Simulation summary

HSE06@PBE run on rhombohedral ordered InSe0.5S0.5 (space group R3m) finished: computed bandgap energy = 0.97 eV
PBE0@PBE run on thortveitite-type cadmium pyroarsenate finished: computed bandgap energy = 3.95 eV
r2SCAN run on monoclinic In3GaSb2N2 (space group Pm) finished: density of states within about 0.4 eV of the Fermi energy = 0.141 states/eV per atom
PBE run on Sn2GeSi (space group R3m), (11-20) surface, 8.6 Å film, hydrogen-capped finished: ionization energy = 4.52 eV
PBE run on trigonal Ga3Al3PAs5 (space group P3m1), substitutional Sn on the As site (site 5 of 5), 6.67% Sn finished: lattice parameter a = 4.030 Å, lattice constant c = 20.06 Å, mean dopant–neighbour distance over the 4 closest atoms = 2.624 Å, relative variation of the volume per atom = 1.512 %
r2SCAN run on In2AlP2As (space group Cm) finished: computed minimum direct energy gap = 1.393 eV
LDA run on monoclinic ordered W0.75Mo0.25S2 (space group Cm), freestanding sheet, 1 layer finished: electron affinity χ = 4.19 eV
PBE run on rhombohedral GeSiCSn (space group R3m), substitutional N on the C site, 1 in 7 finished: lattice parameter a = 3.788 Å, lattice constant c = 18.48 Å, average distance from the dopant atom to the nearest neighboring atom = 1.831 Å, relative variation of the volume per atom = 0.548 %